Computed values

* Co₄GaSn₃ in R3, No. 146: r2SCAN meta-GGA energy of formation 0.15 eV per atom
* Ni₃Zn₂₂ in C2/m, No. 12: r2SCAN meta-GGA energy of formation -0.13 eV per atom
* GeS₄Sc₅ in I4/m, No. 87: r2SCAN meta-GGA energy of formation -1.91 eV per atom
* C₅MoTi₄ in P6₃/mmc, No. 194: r2SCAN meta-GGA energy of formation -0.85 eV per atom